{"compound": "MnCr5", "system": "thin film exposing the (100) face, ~13 Å thick ({100} of the parent cubic lattice)", "method": "DFT-PBEsol", "remark": "doubtful", "density of states within about 0.2 eV of the Fermi energy [states/eV per atom]": 0.945, "spin polarization near the Fermi level [%]": 13.61, "largest single-site spin moment (m_max) [μ_B]": 2.290}
{"compound": "Lu2Pt", "space_group": "Pnma", "system": "(001) surface, 12.7 Å film", "method": "DFT-HSE06", "density of states within about 0.2 eV of the Fermi energy [states/eV per atom]": 0.741}
{"compound": "BaCa2Mg", "system": "(110) film, about 12 Å thick (on the ordered crystal's own axes), with La for the outermost Ca", "method": "DFT-PBEsol", "mean nearest-neighbor separation [Å]": 3.396, "separation of the outermost nuclei along the surface normal [Å]": 9.360, "distance from a substituted site to the nearest host atom in the film [Å]": 3.278}
{"compound": "CsBiN", "space_group": "C2/m", "system": "As substituting for N, 1 in 8", "method": "DFT-r2SCAN", "lattice parameter a [Å]": 9.524, "lattice parameter b [Å]": 5.431, "cell parameter along the c axis [Å]": 9.378, "d_avg (doped site to nearest atom) [Å]": 1.699, "change in cell volume per atom [%]": 2.566}
{"compound": "Pt4RhV5(110)", "space_group": "P4/mmm", "system": "3.8 Å thick film", "method": "HSE12s", "remark": "doubtful: it includes the strain energy of another functional's geometry", "surface energy [J/m2]": 2.7}
{"compound": "YRhGe", "space_group": "Pnma", "method": "DFT-r2SCAN", "density of states within about 0.4 eV of the Fermi energy [states/eV per atom]": 0.476}
{"compound": "LaPd4Pt2Sb", "space_group": "P-4m2", "method": "DFT-PBEsol", "atomic volume [Å^3/atom]": 17}
{"compound": "ZnMg2Si(010)", "space_group": "Amm2", "system": "5.8 Å thick film", "method": "HISS", "remark": "doubtful: it includes the strain energy of another functional's geometry", "surface energy [J/m2]": 1.0}